Simulation summary

* KBaBi in Pnma: optB88-vdW calculated density 5.06 g/cc, formation energy ΔEcp relative to the most competing phases 42 meV per atom
* Cu5Te4 in #99: r²SCAN formation energy -0.07 eV/atom
* Zr3BeB5 in #187: r²SCAN magnetic moment 0.00 Bohr magnetons per atom
* Li4Bi2O in Cmmm, wavelength: 633, thickness: 10: r²SCAN yellowness (b*) 1, C* value in CIELAB colour space 7, fraction of incident solar radiation absorbed by a flat surface 19 %, visible light transmittance of a film 10 nm thick 72 %, width of the hyperbolic energy window 1.25 eV, ΔR between polarizations at 633 nm 40 points